Calculated properties

r2SCAN+rVV10 run on tBuOH adsorbed on Si0.5Ge0.5(100)-(2×1), with one H on each dimer atom, non-dissociative adsorption, θ = 0.82 nm⁻² (remark: one random arrangement of the alloy; at best metastable, as a reacted form is lower in r2SCAN+rVV10) finished: minimum nonbonded H(ads)···Ge(surf) distance = 2.92 Å